Calculated properties

Calculations on the gas-phase reaction ZrCl3(NH2) → ZrCl2(NH2) + Cl with PBE0-D3(BJ) yield a Zr-L bond length in the reactant (L = leaving ligand, bound through Cl) of 2.344 Å, a total bond order to the leaving ligand (Wiberg-Mayer analysis) of 0.97, an inverse compliance constant of the breaking bond of 229 N/m, a q_Bader(leaving ligand) in the reactant of -0.64 e and an electronic dissociation energy to unrelaxed fragments of 509 kJ mol⁻¹. With PBE0-D3(BJ), we obtain for the gas-phase reaction ZrCl3Br → ZrCl2Br + Cl a Zr-L bond length in the reactant (L = leaving ligand, bound through Cl) of 2.315 Å, a total bond order to the leaving ligand (Wiberg-Mayer analysis) of 1.07, an inverse compliance constant of the breaking bond of 249 N/m, a q_Bader(leaving ligand) in the reactant of -0.59 e and an electronic dissociation energy to unrelaxed fragments of 501 kJ mol⁻¹.